Calculated properties

Crystal  Space group  System  Method  Remark  Result
NbSe3  P21/m  no spin  r2SCAN+rVV10  -  V/N 22 Å3/atom
rhombohedral Cr$_2$S$_3$  R$\bar{3}$, No. 148  -  r2SCAN  the magnetic order is undecided  magnetic moment 0.0 μB per atom
Zn$_3$Mn$_2$V$_5$  P4/nmm, No. 129  -  r2SCAN  the magnetic order is undecided  largest local moment 2.74 μB; μ$_{0M}$ 0.27 T; absolute DOS spin polarization at E$_F$ 10 %
(001) Al1 Ba1 Cd1 Cu1 Se4 surface  I4̄  -  r2SCAN+rVV10  -  surface formation energy 0.5 J/m²
Ca$_7$Cs$_3$Cl$_2$F$_{15}$  Cmmm, No. 65  -  r2SCAN  -  V/N 18 Å3/atom
Ru$_2$Gd$_5$O$_{12}$  C2/m, No. 12  (310) slab  r2SCAN  -  surface formation energy 1.3 J/m²
CdPo  Pnnm, No. 58  -  r2SCAN  -  E$_{hull}$ (compound itself excluded from the hull) 34 meV per atom
RuBiLaO$_5$  P$\bar{1}$, No. 2  -  r2SCAN+rVV10  -  formation enthalpy -2.1 eV per atom
Au$_2$Ge  Imma, No. 74  spin-paired calculation  r2SCAN  -  formation enthalpy 0.0 eV per atom
Pt$_4$CrTi  Pmmm, No. 47  -  PBEsol  -  largest local moment 2.12 μB; μ$_{0M}$ 0.00 T; absolute DOS spin polarization at E$_F$ 0.00 %; energy gain of the FM state over the most stable alternative spin configuration -160 meV per magnetic atom
TiSrC  P4/nmm, No. 129  -  r2SCAN  -  formation enthalpy -0.4 eV per atom
thiospinel V$_2$CuS$_4$  -  -  r2SCAN  -  formation enthalpy -1.0 eV per atom
TiNb3Fe4Al16  P4/mmm  -  PBEsol  -  theoretical density 4.73 g cm⁻³; E$_{hull}$ (compound itself excluded from the hull) 39 meV per atom; electronic density of states at the Fermi level N(E$_F$) 0.67 per eV per atom
IrMg$_2$O$_4$  I4/mmm, No. 139  -  r2SCAN  -  formation enthalpy -1.9 eV per atom
CoVAs  Pnma, No. 62  -  r2SCAN  -  formation enthalpy -0.4 eV per atom
In$_2$CuGeO$_6$  Amm2, No. 38  -  r2SCAN  -  V/N 12 Å3/atom
Ni$_2$MoSi$_2$  Pbcm, No. 57  -  r2SCAN  -  formation enthalpy -0.5 eV per atom
BiB4N4  R-3m  -  HSE06  -  calculated VBM–CBM gap 0.0 eV
ScCaCF  P4/mmm, No. 123  -  r2SCAN  -  theoretical density 3.47 g cm⁻³; cohesion energy 5.36 eV per atom; electronic density of states at the Fermi level N(E$_F$) 0.109 per eV per atom
ScAlNb2Te6  P-3m1  -  r2SCAN+rVV10  -  theoretical density 6.01 g cm⁻³; E$_{hull}$ (compound itself excluded from the hull) 33 meV per atom; cohesion energy 4.41 eV per atom
Ir$_4$B  P2$_1$/m, No. 11  -  r2SCAN  -  theoretical density 19.75 g cm⁻³; E$_{hull}$ (compound itself excluded from the hull) 6 meV per atom; cohesion energy 7.05 eV per atom; electronic density of states at the Fermi level N(E$_F$) 0.60 per eV per atom
RuSrO$_5$  P6$_4$22, No. 181  -  r2SCAN+U  the magnetic order is undecided  largest local moment 0.81 μB; μ$_{0M}$ 0.03 T; energy gain of the FM state over the most stable alternative spin configuration -7 meV per magnetic atom
CaC$_2$  P$\bar{1}$, No. 2  -  DD-r2SCANH  -  smallest vertical gap relative to the band gap E$_g$, both from DD-r2SCANH 0.40 eV
InScSe$_3$  Fddd, No. 70  -  r2SCAN+rVV10  -  formation enthalpy -1.3 eV per atom